Calculated properties

In the lab, Pd (Fm-3m) shows a work function of 4.99 eV (value at 0 K, vacuum thermionic emission). When the (0001) surface of hcp Pd in P63/mmc (9.1 Å film) is calculated with r²SCAN, the work function is 5.26 eV.
We ran rev-vdW-DF2 on a free-standing 2D crystal of NbBiCl in P3m1, No. 156 (2 layers) (remark: doubtful) and found that its work function is 4.15 eV.
We ran PBEsol on the (110) surface plane of LiFe2ZnAs2 in Pmma, No. 51 (5.8 Å film) (remark: doubtful) and found that its work function is 4.54 eV.
When the (010) surface plane of NbAs2 in C2/m, No. 12 (5.1 Å film) is calculated with PBEsol, the work function is 4.28 eV.
We ran LDA on the (100) surface of RuAsP in Pmn21 (7.3 Å film) and found that its work function is 4.83 eV.
Experimentally, NbN (phase not stated) has a work function of 3.92 eV. When the (10-10) surface plane of anti-NiAs-type NbN (5.1 Å film) is calculated with PBE, the work function is 3.53 eV.
We ran r²SCAN on the (100) surface plane of Mn2AlAs in P21, No. 4 (14.1 Å film) (remark: doubtful) and found that its work function is 4.27 eV.
When the (100) surface plane of Mn2Sb in P4/nmm, No. 129 (3.9 Å film) is calculated with PBEsol (remark: not the ground state), the work function is 4.22 eV.
We ran PBE+D3(BJ) on a sheet of Cu2TeS2Se2 in Fmm2 (2 layers) (remark: doubtful) and found that its work function is 5.29 eV.
We ran HSE06 on a free-standing 2D crystal of Ta3VSe8 in C2/m, No. 12 (2 layers) (remark: doubtful: this k-mesh is coarse for a metal) and found that its work function is 5.03 eV.
When the (100) surface plane of CaPd2Ge2 in I4/mmm, No. 139 (6.5 Å film) is calculated with PBE, the work function is 3.93 eV.
When the (100) surface plane of Li2AgCd in F-43m, No. 216 (9.2 Å film) is calculated with rev-vdW-DF2, the work function is 3.95 eV.
When the (001) surface of FeAsS in P21/c (10.5 Å film) is calculated with PBEsol (remark: doubtful), the work function is 4.87 eV.
We ran PBEsol on the (11-20) surface of CoCu in R-3m (6.2 Å film) and found that its work function is 4.61 eV.
When the (11-20) surface plane of CoRu in R-3m, No. 166 (7.7 Å film) is calculated with LDA, the work function is 4.50 eV.
We ran BLYP on the (001) surface plane of NaCl-type CrTe (11.4 Å film) and found that its work function is 3.94 eV.
When the (10-10) surface plane of CoAl in R-3m, No. 166 (3.9 Å film) is calculated with PBE, the work function is 4.00 eV.
When the (010) surface plane of VCrAs2 in Pmc21, No. 26 (12.3 Å film) is calculated with PBEsol, the work function is 3.45 eV.
We ran r²SCAN on the (010) surface plane of Rh2Sn in Pnma, No. 62 (4.2 Å film) and found that its work function is 4.69 eV.
We ran vdW-DF-cx on the (111) surface of SrBi3 in Pm-3m (5.8 Å film) and found that its work function is 3.45 eV.
We ran PBEsol on the (010) surface plane of ordered NbW0.5Mo1.5 in Cmm2, No. 35 (6.8 Å film) and found that its work function is 4.80 eV.
We ran PBE on a (010)-oriented film of WRe (about 9 Å thick ({110} on the underlying cubic axes), with Ru for the outermost Re) and found that its work function is 4.97 eV.
When a free-standing 2D crystal of ordered MoS0.25Se0.25Te1.5 in Pm, No. 6 (2 layers) is calculated with LDA (remark: doubtful), the work function is 4.91 eV.
When the (010) surface plane of TiMo2 in P21/m, No. 11 (11.0 Å film) is calculated with PBE, the work function is 4.08 eV.